Calculated properties

## anticotunnite rubidium sulphide
r2SCAN+rVV10 results
rate of change of the band gap with pressure: 196 meV/GPa
computed band gap volume deformation potential: -3.59 eV
computed V(∂E_g^dir/∂V): -3.59 eV
bulk modulus −V(∂P/∂V): 18.3 GPa

## C20H20AgF6N4P in I-4
r2SCAN+rVV10 results
rate of change of the band gap with pressure: -210 meV/GPa
computed band gap volume deformation potential: 2.34 eV
computed V(∂E_g^dir/∂V): 2.35 eV
bulk modulus −V(∂P/∂V): 11.2 GPa

## Ba₅ClMn₃O₁₂ apatite
r2SCAN+U results
rate of change of the band gap with pressure: 6.3 meV/GPa
computed band gap volume deformation potential: -0.39 eV
computed V(∂E_g^dir/∂V): -0.37 eV
volume dependence of the magnetic moment, ∂ln m/∂ln V: 0.13
bulk modulus −V(∂P/∂V): 61.5 GPa

## BMnO₄Sr in Pnma, #62
r2SCAN+U results
rate of change of the band gap with pressure: 0.9 meV/GPa
computed band gap volume deformation potential: -0.10 eV
computed V(∂E_g^dir/∂V): -0.63 eV
volume dependence of the magnetic moment, ∂ln m/∂ln V: 0.15
bulk modulus −V(∂P/∂V): 112 GPa

## C₆H₇CdI₂NO in P1̄, #2
r2SCAN+rVV10 results
rate of change of the band gap with pressure: -82.8 meV/GPa
computed band gap volume deformation potential: 0.90 eV
computed V(∂E_g^dir/∂V): 0.64 eV
bulk modulus −V(∂P/∂V): 10.9 GPa

## BrGdH₂ in R3̄m, #166
r2SCAN+rVV10 results
rate of change of the band gap with pressure: -6.6 meV/GPa
computed band gap volume deformation potential: 0.21 eV
computed V(∂E_g^dir/∂V): -0.45 eV
volume dependence of the magnetic moment, ∂ln m/∂ln V: 0.01
bulk modulus −V(∂P/∂V): 32.7 GPa

## Ba2MnRuO6 in C2/m
r2SCAN+U results
rate of change of the band gap with pressure: -12.8 meV/GPa
computed band gap volume deformation potential: 1.66 eV
computed V(∂E_g^dir/∂V): 1.68 eV
volume dependence of the magnetic moment, ∂ln m/∂ln V: 0.48
bulk modulus −V(∂P/∂V): 130 GPa

## Cs₃H₅Pt in P4/mbm, #127
r²SCAN results
rate of change of the band gap with pressure: -147 meV/GPa
computed band gap volume deformation potential: 2.09 eV
computed V(∂E_g^dir/∂V): 1.29 eV
bulk modulus −V(∂P/∂V): 14.2 GPa

## Na₂O₈PWYb in Ibca, #73
r²SCAN results
rate of change of the band gap with pressure: 15.7 meV/GPa
computed band gap volume deformation potential: -1.02 eV
computed V(∂E_g^dir/∂V): -0.94 eV
volume dependence of the magnetic moment, ∂ln m/∂ln V: 0.02
bulk modulus −V(∂P/∂V): 65.2 GPa

## BCsO₃Pb in P2₁3, #198
r²SCAN results
rate of change of the band gap with pressure: -27.8 meV/GPa
computed band gap volume deformation potential: 0.51 eV
bulk modulus −V(∂P/∂V): 18.5 GPa

## Ag₂ReCl₆ (silver hexachlororhenate) in R3̄, #148
r2SCAN+rVV10 results
rate of change of the band gap with pressure: -44.6 meV/GPa
computed band gap volume deformation potential: 1.26 eV
computed V(∂E_g^dir/∂V): 0.98 eV
volume dependence of the magnetic moment, ∂ln m/∂ln V: 0.09
bulk modulus −V(∂P/∂V): 28.1 GPa

## Cr₃NiO₆ in R3, #146
r2SCAN+U results
rate of change of the band gap with pressure: -4.4 meV/GPa
computed band gap volume deformation potential: 0.99 eV
computed V(∂E_g^dir/∂V): 1.10 eV
volume dependence of the magnetic moment, ∂ln m/∂ln V: 0.29
bulk modulus −V(∂P/∂V): 227 GPa

## B₂Cs₂LaLiO₆ in Pbcm, #57
r²SCAN results
rate of change of the band gap with pressure: 87.9 meV/GPa
computed band gap volume deformation potential: -4.85 eV
computed V(∂E_g^dir/∂V): -4.85 eV
bulk modulus −V(∂P/∂V): 55.1 GPa

## B₃KO₉Sr₄ in Ama2, #40
r²SCAN results
rate of change of the band gap with pressure: 73.4 meV/GPa
computed band gap volume deformation potential: -6.14 eV
computed V(∂E_g^dir/∂V): -6.04 eV
bulk modulus −V(∂P/∂V): 83.7 GPa

## Sb₂Zn in P4₃2₁2, #96
r2SCAN+rVV10 results
rate of change of the band gap with pressure: -3.6 meV/GPa
computed band gap volume deformation potential: 0.17 eV
computed V(∂E_g^dir/∂V): -2.52 eV
bulk modulus −V(∂P/∂V): 47.0 GPa

## pyrite platinum diphosphide
r²SCAN results
rate of change of the band gap with pressure: 30.8 meV/GPa
computed band gap volume deformation potential: -5.90 eV
computed V(∂E_g^dir/∂V): -3.55 eV
bulk modulus −V(∂P/∂V): 192 GPa

## Ba₂InSbSe₅ in Cmc2₁, #36
r2SCAN+rVV10 results
rate of change of the band gap with pressure: -6.9 meV/GPa
computed band gap volume deformation potential: 0.28 eV
computed V(∂E_g^dir/∂V): -0.51 eV
bulk modulus −V(∂P/∂V): 41.0 GPa

## NaLuP2S6 in P-1
r²SCAN results
rate of change of the band gap with pressure: -9.0 meV/GPa
computed band gap volume deformation potential: 0.24 eV
computed V(∂E_g^dir/∂V): 0.28 eV
bulk modulus −V(∂P/∂V): 26.2 GPa

## Ag₂MgSe₄Si in I4̄2m, #121
r2SCAN+rVV10 results
rate of change of the band gap with pressure: 54.8 meV/GPa
computed band gap volume deformation potential: -3.12 eV
computed V(∂E_g^dir/∂V): -2.62 eV
bulk modulus −V(∂P/∂V): 56.9 GPa

## Sr₂GeO₄ (strontium orthogermanate) in Pna2₁, #33
r²SCAN results
rate of change of the band gap with pressure: 69.6 meV/GPa
computed band gap volume deformation potential: -5.89 eV
computed V(∂E_g^dir/∂V): -5.89 eV
bulk modulus −V(∂P/∂V): 84.5 GPa

## CoGeO₆Rh₂ in R3, #146
r2SCAN+U results
rate of change of the band gap with pressure: 13.4 meV/GPa
computed band gap volume deformation potential: -3.03 eV
computed V(∂E_g^dir/∂V): -2.62 eV
volume dependence of the magnetic moment, ∂ln m/∂ln V: 0.00
bulk modulus −V(∂P/∂V): 226 GPa

## AsCa₂PZn in Cmc2₁, #36
r²SCAN results
rate of change of the band gap with pressure: -37.0 meV/GPa
computed band gap volume deformation potential: 1.92 eV
bulk modulus −V(∂P/∂V): 51.9 GPa

## BaFe₄O₇Y in C2, #5
r2SCAN+U results
rate of change of the band gap with pressure: 13.2 meV/GPa
computed band gap volume deformation potential: -1.57 eV
computed V(∂E_g^dir/∂V): -1.62 eV
volume dependence of the magnetic moment, ∂ln m/∂ln V: 0.10
bulk modulus −V(∂P/∂V): 119 GPa

## RbBaPO₄ (rubidium barium phosphate) in Pnma, #62
r²SCAN results
rate of change of the band gap with pressure: 109 meV/GPa
computed band gap volume deformation potential: -6.46 eV
computed V(∂E_g^dir/∂V): -6.46 eV
bulk modulus −V(∂P/∂V): 59.2 GPa

## LaBO₃ (lanthanum borate) in Cmcm, #63
r²SCAN results
rate of change of the band gap with pressure: 40.0 meV/GPa
computed band gap volume deformation potential: -5.84 eV
computed V(∂E_g^dir/∂V): -5.75 eV
bulk modulus −V(∂P/∂V): 146 GPa

## InBr in Cmcm
r2SCAN+rVV10 results
rate of change of the band gap with pressure: -250 meV/GPa
computed band gap volume deformation potential: 5.31 eV
computed V(∂E_g^dir/∂V): 3.82 eV
bulk modulus −V(∂P/∂V): 21.2 GPa

## Al₂N₃Y in Cmc2₁, #36
r²SCAN results
rate of change of the band gap with pressure: -2.3 meV/GPa
computed band gap volume deformation potential: 0.41 eV
computed V(∂E_g^dir/∂V): -0.44 eV
bulk modulus −V(∂P/∂V): 176 GPa

## Ba2VSe3F2 in Pnma
r²SCAN results
rate of change of the band gap with pressure: -32.0 meV/GPa
computed band gap volume deformation potential: 1.30 eV
computed V(∂E_g^dir/∂V): 0.84 eV
volume dependence of the magnetic moment, ∂ln m/∂ln V: 0.50
bulk modulus −V(∂P/∂V): 40.5 GPa

## Co₂GaNb₂Sb in I4̄2d, #122
r²SCAN results
rate of change of the band gap with pressure: 2.8 meV/GPa
computed band gap volume deformation potential: -0.50 eV
computed V(∂E_g^dir/∂V): -0.50 eV
bulk modulus −V(∂P/∂V): 177 GPa

## Cs₂Hg₃S₈Sn₂ in P1̄, #2
r2SCAN+rVV10 results
rate of change of the band gap with pressure: -9.6 meV/GPa
computed band gap volume deformation potential: 0.19 eV
computed V(∂E_g^dir/∂V): -0.40 eV
bulk modulus −V(∂P/∂V): 20.4 GPa

## C₈H₁₈Cu₂I₂N₂ in P2₁/c, #14
r2SCAN+rVV10 results
rate of change of the band gap with pressure: 158 meV/GPa
computed band gap volume deformation potential: -1.60 eV
computed V(∂E_g^dir/∂V): -1.82 eV
bulk modulus −V(∂P/∂V): 10.1 GPa

## ordered In₀.₇₅Al₁.₂₅O₃ in Ia3̄d, #230
r²SCAN results
rate of change of the band gap with pressure: 45.0 meV/GPa
computed band gap volume deformation potential: -8.30 eV
computed V(∂E_g^dir/∂V): -8.48 eV
bulk modulus −V(∂P/∂V): 184 GPa